trigonal HfSeTe [P3̄m1] was studied in r²SCAN+D3(BJ), where its V/N equals 27.9 Å³ per atom.